Computed values

| Formula | Symmetry | System | Method | Remark | Result |
|---|---|---|---|---|---|
| Ba4Zr3PbO12 | No. 229 | +1.6% uniaxial deformation along [111] | PBEsol | - | strain energy 2.324 meV atom⁻¹; uniaxial stress σ (positive in tension) 3.130 GPa |
| Nb2AlC | No. 160 | - | WC | - | D(E) averaged from about 0.2 eV below to about 0.2 eV above E_F 0.390 states/eV per atom; ⟨v_F⟩ 4.878 10⁵ m/s |
| Sr2InO3F | P4/nmm | - | HSE06 | - | calculated VBM–CBM gap 3.56 eV |
| Mg2Zn4S5Te | No. 143 | - | PBEsol | - | C33 106.2 GPa; C44 20.99 GPa; Poisson's ratio (Hill) 0.332; aggregate compressional wave velocity V_P 5.042 km/s; isotropic aggregate V_S 2.527 km/s; elastic-constant Debye temperature T_D 303.0 K |
| CoNiGe2Si2 | R-3m | - | rev-vdW-DF2 | - | D(E) averaged from about 0.2 eV below to about 0.2 eV above E_F 0.234 states/eV per atom |
| Nd3SiN | No. 221 | - | PBEsol | doubtful | D(E) averaged from about 0.2 eV below to about 0.2 eV above E_F 5.007 states/eV per atom |
| MnFeAl | No. 42 | - | PBEsol | - | calculated VBM–CBM gap 0.00 eV |
| Hf4GeSi | No. 97 | - | rev-vdW-DF2 | - | enthalpy of formation -0.74 eV/atom |
| SrAuIn2Ge | I4mm | +1% uniaxial strain along [110], other dimensions held | HSE06 | - | minimum optical phonon frequency ω_min at the Γ point (imaginary modes negative) 55.21 cm^-1 |
| Hf2ZrTe3H6 | Cm | - | PET-OMAD-S (machine-learned potential) | - | minimum optical phonon frequency ω_min at the Γ point (imaginary modes negative) 119.8 cm^-1 |
| Rb2MgSiTe4 | No. 121 | - | mBJ | - | electron band mass 0.53 m_0 |
| PdSeO3 | P21/m | - | r²SCAN0 | - | calculated lowest direct band-gap energy E_dir 4.271 eV |
| silver tricyanomethanide (AgC4N3) | No. 46 | - | HSE06+BSE | - | lowest direct exciton binding energy 2.001 eV; excitation energy of the lowest-lying bright excitonic state 4.078 eV; n_BSE(589 nm) 2.006 |
| In2Al4P3Sb3 | No. 156 | - | HSE06 | - | enthalpy of formation -0.35 eV/atom |
| HgZnSSe | No. 160 | - | PET-MAD-S 1.6 (machine-learned potential) | - | minimum optical phonon frequency ω_min at the Γ point (imaginary modes negative) 34.20 cm^-1; average lattice thermal conductivity at room temperature 1.799 W/m·K; κ_L (⊥ c, 300 K) 2.164 W/m·K; lattice contribution to the c-axis thermal conductivity at room temperature 1.071 W/m·K; orientation-averaged phonon thermal conductivity at room temperature for isotopically pure material 1.825 W/m·K |
| TiGe | No. 187 | - | PET-OMat-S (machine-learned potential) | - | minimum optical phonon frequency ω_min at the Γ point (imaginary modes negative) -63.69 cm^-1 |